formula, space group, case, functional, remark, result
CdZn3O4, P-4m2, -1% uniaxial strain along [001], GGA-PBEsol, without LO-TO splitting, top zone-centre optical mode 518 1/cm
ScZrRuCu, "Imm2, No. 44", -, r²SCAN, -, volume per atom 17.0 Å³ per atom
Ta2W3IrAl2, "P4mm, No. 99", -, vdW-DF-cx, -, theoretical band gap 0.00 eV
Nb2Ru3Co, R-3m, -, HSE, -, electronic DOS in a window of about ±0.2 eV centered on the Fermi energy 0.869 states/eV per atom; Voigt–Reuss–Hill shear modulus 103.9 GPa; polycrystalline Young's modulus (Hill) 277.7 GPa; c11 426.8 GPa; c12 251.8 GPa; c13 182.4 GPa
BaAg2As2, "I4/mmm, No. 139", in the unit cell of BaAg2Si2, GGA-PBEsol, -, electronic DOS in a window of about ±0.2 eV centered on the Fermi energy 0.340 states/eV per atom
NbAu4, I4/m, -, PET-OMat-S (machine-learned potential), -, c44 47.26 GPa; Poisson's ratio (Hill) 0.399; isotropic aggregate VP 3.410 km s⁻¹; vt (polycrystal) 1.399 km s⁻¹; Debye temperature from elastic constants 180.5 K
Ruddlesden-Popper barium orthostannate, -, -, GGA-PBEsol, -, lowest Γ-point phonon frequency excluding acoustic modes (imaginary reported as negative) 86.72 1/cm; ε∞ (isotropic average) 4.399; orientationally averaged refractive index in the long-wavelength limit 2.097; refractive index difference ne − no 0.037
anhydrite (calcium sulfate), -, -0.8% axial strain in the [100] direction, LDA, -, theoretical minimum direct band gap 6.649 eV
ordered BeCd0.5Zn0.5SeS, "C2, No. 5", -, r²SCAN, without LO-TO splitting, top zone-centre optical mode 526 1/cm
Sc6Co3NiZn2, I4mm, -, PBEsol+SOC, -, electronic DOS in a window of about ±0.4 eV centered on the Fermi energy 0.648 states/eV per atom; maximum atom-resolved spin moment 0.434 Bohr magnetons; maximum absolute m_orb over all atomic sites 0.025 Bohr magnetons
LuTi2Ga4, I4/mmm, "+3.6% uniaxial strain along [001], other dimensions held", r²SCAN, -, lowest Γ-point phonon frequency excluding acoustic modes (imaginary reported as negative) 62.31 1/cm
HfMoWC2, "R3m, No. 160", -, HSEsol, -, theoretical band gap 0.00 eV